First-principles data

Crystal, Space group, System, Functional, Calculated band gap [eV], expt.
ZrNi5B2, "Immm, no. 71", "(100)-oriented surface, slab thickness = 8.4 Å", HSE03, 0.00, -
cadmium sulfide, "R3m, no. 160", -, r²SCAN+D3(BJ)-ATM, 1.61, "CdS (wurtzite, P63mc): band gap 2.42 eV (at Γ)"
U2SbN2, "P-3m1, no. 164", "(11-20)-oriented surface, slab thickness = 7.6 Å", PBEsol, 0.00, -
WZnAl2, I-4m2, "(100) surface, 3.7 Å film", SCAN+rVV10, 0.00, -